Calculated properties

When ordered Zr0.25Ti0.75Se2 [P-3m1] is calculated with PET-MAD-S 1.6 (machine-learned potential) (remark: doubtful: it includes the strain energy of another functional's geometry), the energy of mixing from TiSe2 and ZrSe2 in the P-3m1 structure is 20.05 meV/atom.
We ran LAK on ordered Zr0.5Ti0.5Se2 [P2/m] (remark: doubtful: it includes the strain energy of another functional's geometry) and found that its energy of mixing from TiSe2 and ZrSe2 in the P-3m1 structure is 17.60 meV/atom.